1. As2S3 in C2/m: r²SCAN+D3(BJ) minimum optical phonon frequency ω_min at the Γ point (imaginary modes negative) 59.18 1/cm
2. VPd2Pt in P4/mmm, #123, biaxial ε∥ = -0.8%, (100) plane: DFT-PBEsol minimum optical phonon frequency ω_min at the Γ point (imaginary modes negative) 122.2 1/cm
3. CaMg2Sb2 in P-3m1, #164, 2 GPa: DFT (LDA) minimum optical phonon frequency ω_min at the Γ point (imaginary modes negative) 83.96 1/cm
4. CrReNi8 in P4/m: MACE-MPA-0 (machine-learned potential) minimum optical phonon frequency ω_min at the Γ point (imaginary modes negative) 132.0 1/cm
5. AgLaPt in P4/nmm, #129: MACE-MPA-0 (machine-learned potential) minimum optical phonon frequency ω_min at the Γ point (imaginary modes negative) 60.28 1/cm
6. In2Ga2AsP3 in P3m1, on the lattice of In2Al2AsP3: PET-OMAD-S (machine-learned potential) minimum optical phonon frequency ω_min at the Γ point (imaginary modes negative) 38.75 1/cm
7. CaMnRhP2 in I-4m2, #119, -0.5% strain applied along the [100] axis: DFT-r2SCAN minimum optical phonon frequency ω_min at the Γ point (imaginary modes negative) 172.5 1/cm
8. TiRh2 in Cmmm, #65, biaxial ε∥ = +1%, (001) plane: DFT-HSE06 minimum optical phonon frequency ω_min at the Γ point (imaginary modes negative) 97.26 1/cm
9. GaAlN2 in R-3m: PET-OMAD-S (machine-learned potential) minimum optical phonon frequency ω_min at the Γ point (imaginary modes negative) 136.9 1/cm, directionally averaged lattice thermal conductivity κL at 300 K 11.85 W/mK, basal-plane (⊥ c) lattice thermal conductivity at T = 300 K 13.44 W/mK, κph ∥ c at 300 K 8.668 W/mK, directionally averaged lattice thermal conductivity at 300 K without isotope scattering 11.90 W/mK
10. TaVSn2 in I4mm, #107: PET-OMAD-S (machine-learned potential) minimum optical phonon frequency ω_min at the Γ point (imaginary modes negative) 69.98 1/cm
11. Cu2CaGeTe4 in I-42m, #121, biaxial ε∥ = -0.8%, (100) plane: DFT-HSE06 minimum optical phonon frequency ω_min at the Γ point (imaginary modes negative) 27.49 1/cm
12. ZnSeF in C2, +1.6% biaxial strain in the (001) plane: DFT-PBEsol minimum optical phonon frequency ω_min at the Γ point (imaginary modes negative) 44.87 1/cm